Computed values

According to LDA, Al3BSbAs3 in Amm2, no. 38 has an enthalpy of formation of -0.2 eV/atom.
According to RPA@r2SCAN, TaRuAs in F-43m has an enthalpy of formation of -0.5 eV/atom.
According to r2SCAN, Cs5RbAu2Br4 in C2, no. 5 has an enthalpy of formation of -1.5 eV/atom.
According to r2SCAN+D3(BJ), Bi2Te5 in C2/m, no. 12 has an enthalpy of formation of -0.1 eV/atom.